Formula & Symmetry & System & Functional & Remark & Result \\
\hline
amorphous In-Ga-Zn-O (In:Ga:Zn = 2:1:3) & - & hydroxyl's O at interstitial H (charge +1) & HSE06 on r2SCAN geometries & such values missed their lab check; a learned potential made the glass; some sites include a lasting rearrangement of the glass & size of the quadrupole coupling C_Q of ¹⁷O, mean over the 5 sites where it's bonded to 1 In, 1 Ga and 1 Zn 5.49 MHz; average absolute ¹⁷O quadrupole coupling constant C_Q for the 5 sites where O is bonded to 1 In and 2 Zn 4.79 MHz; average absolute quadrupolar coupling constant C_Q of O-17, 5 sites bonded to 3 Zn 4.77 MHz \\
tungsten disilicide (WSi$_2$) & I4/mmm & iron-for-silicon substitution (Fe$_{\mathrm{Si}}$) & optB86b-vdW on r2SCAN geometries & not checked against measurements; may not be converged with the cell's size & solution energy of Fe relative to bulk Fe and bulk Si 1.70 eV \\
gas-phase ion-pair formation e⁻ + P(NEt2)2(OH) → P(NEt2)2⁺ + OH⁻ + e⁻ & - & - & ωB97M-V//ωB97X-D3(BJ) & not checked against measurements & minimum energy thermochemically required for the reaction at 0 K 7.67 eV \\
individual Nb atom on a free-standing 1H-MoSe$_2$ membrane with a hole of one Mo atom and the six Se atoms bonded to it & - & at the site where it adsorbs & r2SCAN+rVV10 & this method missed its lab check & perpendicular distance from the mid-plane of the sheet 0.61 angstrom \\
α-aluminum oxide & - & complex formed by an yttrium-for-aluminum substitution and an yttrium-for-aluminum substitution (Y$_{\mathrm{Al}}$–Y$_{\mathrm{Al}}$), global-minimum configuration found for each charge state & DFT (r2SCAN) & the supercell may bias an open shell's anisotropy; not checked against measurements & min eig(P$_{ij}$), elastic dipole tensor, q = +1, E$_F$ − E$_{VBM}$ = 0 (positive for expansion) 31.1 eV; elastic dipole tensor, middle principal component, q = +1, E$_F$ at VBM, positive if the defect expands the lattice 44.1 eV; maximum eigenvalue of the elastic dipole tensor P$_{ij}$ for q = +1 and E$_F$ = E$_{VBM}$ (positive = expansive) 48.2 eV \\
c-silicon & - & complex formed by lithium at an interstitial site and a substitutional gallium atom (Li$_{\mathrm{i}}$–Ga$_{\mathrm{Si}}$), charge state 0, C_3v symmetry & DFT (r2SCAN) & - & Li–Ga bond length at the defect (64-site supercell, single k-point) 2.385 angstrom; total spin moment m$_{spin}$ 0 Bohr magnetons \\
purple plague (AuAl$_2$) & Fm-3m & - & RPBE on rescaled r2SCAN geometries & - & bulk density of states at the Fermi energy 0.309 states/(eV atom) \\
H$_2$O$_2$* → OOH* + H* on Cp-precovered Rh(111) (1.9 Cp/nm²) & - & cell cross-section 1.57 nm^2 & harmonic transition-state theory on optB88-vdW//rev-vdW-DF2 & the same calculation in rev-vdW-DF2 missed its lab check on clean surfaces' barriers; any barrier to entering the layer is left out; may be too fast, as any rise to the separated fragments isn't counted; a reactant or product has no intact minimum; further bonds break past the saddle & log₁₀ of the reaction probability per gas-surface collision at 300 °C, without blocking by the layer -0.2 \\
α-quartz silica & - & complex formed by a native oxygen interstitial and a zirconium-for-silicon substitution (O$_{\mathrm{i}}$–Zr$_{\mathrm{Si}}$), global-minimum configuration found for each charge state & hybrid DFT (HSE06) & not checked against measurements & change in defect formation energy at -1.5% volumetric strain under hydrostatic deformation, charge state 0 96 meV; change in defect formation energy at +1.5% volumetric strain under hydrostatic deformation, charge state 0 -87 meV; strain-induced shift in formation energy under -2% in-plane biaxial strain on (001), charge state q = 0 202 meV; strain-induced shift in formation energy under +2% in-plane biaxial strain on (001), charge state q = 0 -166 meV; E$_{form}$(ε = -1%) − E$_{form}$(ε = 0), uniaxial σ ∥ [100], q = 0, lowest-energy orientation 22 meV; E$_{form}$(ε = +1%) − E$_{form}$(ε = 0), uniaxial σ ∥ [100], q = 0, lowest-energy orientation -64 meV \\
HfZrO4 & Pc & Sc on Hf's site next to a vacancy of O, on the O site with 2 Hf + 1 Zr neighbours at a mean 2.11 Å, net spin 1 μB at charge +2 and 0 μB at charge +1 & DD-r2SCAN & the host itself traps this carrier about as well & transition level ε(1+/2+) measured from the VBM 0.83 eV; transition level ε(1+/2+) measured down from the CBM 5.50 eV \\
amorphous In-Zn oxide (In:Zn = 2:1) & - & O atom (neighbours In at 2.14 Å (which has 5 O), In at 2.17 Å (6 O), In at 2.19 Å (5 O), In at 2.25 Å (5 O); 2.91 Å from the defect) at an O vacancy (charge +2; the missing O was bonded to 2 In and 2 Zn; nearest metals Zn at 2.0 Å, In at 2.2 Å, Zn at 2.3 Å, In at 2.4 Å and In at 3.6 Å) & DFT (r2SCAN) & such values missed their lab check; a learned potential made the glass; includes a lasting rearrangement of the glass; the sign means little, as η is near 1 & C_Q(¹⁷O) 2.68 MHz; quadrupole asymmetry parameter η 0.93 \\
thermal atomic layer deposition of PtSi from sequential Pt(CH$_2$CHCH$_2$)$_2$ and Si$_2$H$_6$ pulses on the silicon-terminated PtSi(011) surface (lattice parameters b < a < c) & - & doses: 10 Pa for 2 s then 100 Pa for 10 s, with 5 s purges & a mean-field microkinetic model on rev-vdW-DF2 (worse than guessing on published processes) & this model missed its lab check; growth from the precursor alone may be false; the model has no sink for the precursor's carbon, so any that stays limits growth; no sign that the precursor is stable; saturation is unsure, as dense layers rebuild the surface; rests on which adsorbates are assumed to crowd each other; near this end, a gap in growth may be false, as a full layer can jam in the model & high-temperature end of the ALD window for a scan from 50 to 400 °C 150 °C \\
single Al atom adsorbed on monolayer 1T-SnS$_2$ & - & - & r2SCAN+rVV10 & this method missed its lab check on metal adatoms; may depend on the cell and k-mesh & adsorption energy relative to the free atom (negative = bound) -3.734 eV \\
amorphous phase of As$_2$Se$_3$ & - & reaction Se-Se + HF → Se-F + H-Se of one molecule with one Se-Se bond, at one 2.35 Å bond picked for a low transition state, for a low product and as typical, with the attacked Se bonded to 1 Se and 1 As, and the leaving Se to 1 Se and 1 As at an angle of 101° to the bond & PBE0-D3(BJ) on r2SCAN+rVV10 geometries & barely checked against measurements; a learned potential made the glass; other bonds change too; probably about 0.2 eV too low, to judge by coupled cluster on molecules; the highest of 2 saddles; the attacked bond doesn't fully break & barrier height ΔE‡ relative to the infinitely separated molecule and glass 1.98 eV; E$_{act}$ with respect to the molecule's most favorable state next to the bond 2.20 eV \\
amorphous In-Ga-Zn-O (In:Ga:Zn = 3:2:1) & - & O atom (of those within 4 Å) whose 1s level changes most at an O vacancy holding one H (charge -1; with two electrons trapped on metals) & DFT (r2SCAN) & such values missed their lab check; a learned potential made the glass; most sites may ionize in a larger cell; some sites include a lasting rearrangement of the glass; most sites are probably less stable than at charge +1 & ¹⁷O NMR quadrupolar coupling magnitude abs(C_Q), averaged over 32 sites 3.89 MHz; smallest absolute ¹⁷O quadrupole coupling constant C_Q among 32 sites 1.64 MHz; 32-site maximum of the magnitude of C_Q = eQV_zz/h for O-17 6.78 MHz; 1σ variation over 32 sites in the unsigned ¹⁷O NMR quadrupolar coupling C_Q 1.33 MHz; average absolute ¹⁷O quadrupole coupling constant C_Q for the 8 sites where O is bonded to 2 In and 1 Ga 4.59 MHz; size of the quadrupole coupling C_Q of ¹⁷O, mean over the 3 sites where it's bonded to 2 In, 1 Ga and 1 Zn 3.12 MHz \\
amorphous InGaO_x (In/Ga = 1/2) & - & Ga atom (bonded to 4 O at 1.81 to 1.88 Å), pristine, quenched model 6 & r2SCAN with semicore states & such values missed their lab check; a learned potential made the glass & quadrupole interaction constant C_Q of the ⁷¹Ga nucleus 27.5 MHz \\
an O vacancy with added F near the interface of monoclinic HfO2(001) on amorphous SiO2 & - & 6.2 Å into the amorphous SiO2 from interface 1 & HISS & one site in one model; the same calculation in HSE06 missed its lab check & thermodynamic transition level ε(+1/-1) referenced to the valence band maximum of monoclinic HfO$_2$ 5.16 eV \\
zinc oxide (ZnO) & P6$_3$mc & Zn-site Hg at a c-type TSD, pure screw, b = [0001] along its own line, minimum-energy core found, single defect in a cell 10.4 Å long along the line & DFT (r2SCAN) & - & d$_{NN}$(Hg) at the dislocation core, q = 0 2.32 angstrom; Löwdin charge on Hg at the dislocation core in charge state 0 1.25 e; core-centre distance of the minimum-energy site, charge 0 1.8 angstrom; ΔV/V (Voronoi) of its most favorable site in the clean core (q = 0) 7.7 % \\
(111) surface of MgO, hydroxylated with 13.1 bridging OH per nm² & - & band of the rock of CH3 bonded to N (the 2nd highest in wavenumber of 3 such; 3 modes per cell) at the reacting site after the step O-H* + Hf(NMe2)4 → O-Hf(NMe2)3* + HNMe2, supercell cross-section 0.9 nm² & rev-vdW-DF2 & not checked against measurements; the product may have lower forms & I$_{IR}$ per cell (E ⊥ surface) 6.2 km/mol \\
amorphous GaZnO_x (Ga/Zn = 2/1) & - & O atom (bonded to 2 Ga and 1 Zn; 3.87 Å from the defect) at interstitial H (charge +1; as a hydroxyl; nearest metals Ga at 2.3 Å, Zn at 2.6 Å, Zn at 2.6 Å, Ga at 3.1 Å and Zn at 3.1 Å) & DFT (r2SCAN) & not checked against measurements; a learned potential made the glass; without the cell's charged background, about 0.2 eV higher per unit of positive charge; with the core hole its sign may differ & initial-state O 1s core-level binding energy shift relative to the O average in the defect-free film 0.34 eV; initial-state O 1s core-level shift (CLS) from the same atom's binding energy in the pristine structure 0.35 eV \\
ordered In$_{0.25}$Al$_{0.75}$P & P-43m & platinum-for-aluminum substitution (Pt$_{\mathrm{Al}}$), alloy with ordered site occupancies & hybrid DFT (HSE06) & - & maximum stable charge state 1 e; minimum stable charge state -2 e \\
a-In-Ga-O (In:Ga = 2:1) containing an O_i defect & - & - & DD-PBE0 & a learned potential made the glass; not checked against measurements; it may sooner change its charge at most sites; a lower hop is often missed & standard deviation over sites of the lowest single-hop barrier (charge 0, the O-O bond passes to another pair of O) 0.30 eV \\
H-covered Ge(100)-(2×1) at 1 ML (one H per dimer atom) & - & reaction Ge-H* + Ti(OiPr)4 → Ge-Ti(OiPr)3* + iPrOH (ligand exchange on a hydrogen-ended surface), periodic surface cell, 1.28 nm² & HSE06-D3(BJ)//r2SCAN+rVV10 & not checked against measurements & E$_{ads}$ before reaction (negative = bound) -1.00 eV; net reaction energy including product desorption, from separated reactants to separated products -0.19 eV; product-complex energy relative to the separated reactants (products adsorbed, not yet desorbed) -0.63 eV; ΔE$_{des}$ of the gaseous product 0.44 eV \\
the aqueous cleavage of the Ga-O bond of [Ga(OH)3-OSi(OH)3]⁻ (a cluster model of a silicate of Ga) by OH⁻ & - & 3 further explicit waters, etchant at 1 mol/L, hydrolysis & r2SCAN-D4/SMD//B3LYP-D4 & this method missed its lab check; continuum solvation is poor at so high a charge; the metal has fewer neighbors than in many solids, so may react far more easily than its film; the metal may hold too few waters; ωB97M-V's barriers on metals are below measured ones; forms with a further bridge, which can be much lower, were left out & free energy of activation ΔG$_{act}$ (25 °C, max. rise from reactants or any prior minimum) 31.5 kJ mol⁻¹; log10 of the Eyring rate constant per bond (s⁻¹) at 25 °C and 1 M etchant 7.3 \\
monoclinic hafnia & - & complex formed by a native oxygen interstitial and hydrogen at an interstitial site (O$_{\mathrm{i}}$–H$_{\mathrm{i}}$), total spin moment of 1 μB in the 0 charge state and 0 μB in the -1 charge state & HISS & one charge is never the lowest (negative U); such values missed their lab check & emission FWHM at 0 K for electron capture in charge state 0 0.65 eV \\
oxygen vacancy with an added fluorine atom near the interface of Al$_2$O$_3$ deposited on GaN(0001) & - & amorphous Al$_2$O$_3$ on GaN(0001) (Ga face), interface no. 1, 2.7 Å from the interface into the Al$_2$O$_3$ & HISS & one site in one model; the carrier is trapped on other atoms nearby; not checked against measurements & fluorine binding energy (positive when bound, relative to the free atom) for a charge-conserving reaction at q = +1 6.77 eV \\
the gas-phase reaction IrCl3 → IrCl2 + Cl & - & - & a collision-limit estimate on CCSD(T)//PBE0-D3(BJ) with Lindemann falloff & not checked against measurements; the program warned about an electronic state; spin-orbit coupling is treated only roughly & log10 of the upper limit to the rate constant in s⁻¹ at 300 °C in 100 Pa of N$_2$ -8.3 \\
transition state of the gas-phase silylation MoH2(EtCp)2 + SiH4 → MoH(EtCp)2(SiH3) + H2 & - & along the singlet reaction coordinate & ωB97X-D3(BJ) & - & length of the Mo-H bond being cleaved 1.80 angstrom; Mayer bond order of the breaking Mo–H bond 0.43; length of the H-Si bond being cleaved 1.73 angstrom; Mayer bond order of the breaking H–Si bond 0.55; forming Mo–Si bond length 2.65 angstrom; Mayer bond index for the forming Mo-Si bond 0.64 \\
luzonite Ga$_{0.75}$Al$_{0.25}$As & P-43m & scandium-for-aluminum substitution (Sc$_{\mathrm{Al}}$), ordered alloy, elemental reference states for all atomic chemical potentials & hybrid DFT (HSE06) & a hybrid suits this metal reservoir poorly; not checked against measurements & midgap formation energy -0.27 eV; lowest-formation-energy charge state at midgap 0.00 e; E$_f$(q = 0, E$_F$ = E$_{VBM}$) -0.27 eV \\
aqueous-phase scission of the Si-C linkage by HF$_2$⁻ in the Si(OH)$_3$-CH$_3$ cluster representing an organosilicate low-κ dielectric & - & 4 extra explicit H2O, [etchant] = 1 M, associative pathway & DLPNO-CCSD(T)/CBS//B3LYP-D4 plus ωB97M-V/SMD solvation & this method missed its lab check & Gibbs free energy of association of the separated reactants into the reactant complex at 25 °C 13.5 kJ mol⁻¹; ΔG of TS1 for Si-F bond formation at 25 °C with respect to the separate reactants 71.9 kJ mol⁻¹; free energy of the adduct intermediate relative to the isolated reactants at 25 °C 48.1 kJ mol⁻¹; ΔG‡(TS2) with respect to the separated reactants for Si–C scission with H transfer at 25 °C 159.6 kJ mol⁻¹; relative free energy of the product complex (PC) at 25 °C, with the sum of the isolated reactants set to zero -95.8 kJ mol⁻¹ \\
the reaction CCHCHCHC* → CHCHCHC* + C* on Ru/Si-terminated CsCl-type RuSi(110) precovered with 14.4 Si per nm² & - & 0.97 nm² cell & RPBE//rev-vdW-DF2 & the surface itself rearranges; the barrier may be too high, as the path starts above the reactants' lowest state; the layer rearranges into a higher form than its reference, and a lower one may exist & transition-state energy relative to the adsorbed reactant 1.82 eV; activation energy of the reverse reaction from the separately adsorbed products 1.15 eV \\
SiH2(NEt2)2 adsorbed on a free monolayer of WS2 & - & molecular adsorption, coverage 0.72 nm⁻² & HSE06-D3//r2SCAN+rVV10 & not checked against measurements & energy of adsorption, negative when adsorption is favorable -1.01 eV \\